First-principles data

* O vacancy near the interface of an amorphous HfO2 layer on a WSe2 monolayer, 6.3 Å deep in the a-HfO2 layer measured from interface 2, bonded to 3 Hf: TASK (remark: one site in one model; shallow levels aren't counted; the defect moves or rebonds away from this site; a lower structure may be missing) charge state stable throughout the bandgap of single-layer WSe2 2 e
* gas-phase reaction Se(nPr)2 → Se(nPr) + nPr: CCSD(T)//PBE0-D3(BJ) bond dissociation enthalpy at 298 K 270.8 kJ/mol
* Si3N4 glass, one Ne atom, in one cell's bottleneck window, ringed by 5 silicon and 5 nitrogen atoms, centered 1.28 Å from the nearest atom of the unperturbed matrix, closest approach 2.08 Å between neon and silicon: transition-state theory on r2SCAN+rVV10 (remark: not checked against measurements; a learned potential made the glass; bonds of the glass change; uncertain by an order of magnitude or more; a real film may be far more permeable) cell-specific log10 permeability (mol/(m s Pa), dilute gas, T = 25 °C) -90.3, cell-specific log10 permeability (mol/(m s Pa), dilute gas, T = 200 °C) -62.2, cell-specific log10 permeability (mol/(m s Pa), dilute gas, T = 400 °C) -47.9, cell-specific log10 permeability (mol/(m s Pa), dilute gas, T = 900 °C) -33.5
* P42/nmc tetragonal Hf0.5Zr0.5O2, La on 6.25% of cation sites, compensating O vacancies on 1.56% of O sites, epitaxially strained to the (111) plane of the polar phase at +2% biaxial strain, in its own lowest-energy orientation, single Hf15Zr15La2O63 SQS: r2SCAN+rVV10 (remark: the tetragonal cell is distorted, and is tetragonal only on average) O effective coordination number 3.2, mean bond length around O 2.144 angstrom
* a-GaZnO (Ga:Zn = 1:2), Zn atom (bonded to 4 O; 2.97 Å from the defect) at an O vacancy (charge +2; the missing O was bonded to 4 Zn; nearest metals Zn at 2.2 Å, Zn at 2.6 Å, Zn at 3.0 Å, Ga at 3.1 Å and Zn at 3.2 Å): DFT (r2SCAN) (remark: not checked against measurements; a learned potential made the glass; without the cell's charged background, about 0.2 eV higher per unit of positive charge; with the core hole its sign may differ) Zn 1s binding energy shift without final-state effects, relative to the Zn average in the defect-free film 0.11 eV, change in the atom's initial-state Zn 1s binding energy on introducing the defect 0.25 eV
* HCO on the (111) surface of iridium precovered with 5.8 CH species per nm², simulation cell of 1.03 nm² in the surface plane: optB88-vdW//rev-vdW-DF2 (remark: the same calculation in rev-vdW-DF2 missed its lab check on clean surfaces) reaction energy to form it from the gases CH4, H2O and H2 1.42 eV, change in adsorption energy relative to the clean surface (positive = weaker binding) 0.32 eV
* MgO (Fm-3m), interstitial N: hybrid DFT (HSE06) (remark: the guest may have taken a host atom's site) nearest-neighbour N–Mg distance, charge state -3 1.97 angstrom
* Cl2 on clean Ru(0001), coverage 0.99 per nm², reacted: split into 2 × Cl (on Ru), 1 Cl-Cl bond opened: r2SCAN+rVV10 closest bonding distance of adsorbate Cl to surface Ru 2.47 angstrom